Computed values

* La3NbO7 in C2221: r²SCAN energy above hull 8 meV/atom, cohesive energy 7.03 eV/atom, density 6.14 g/cm³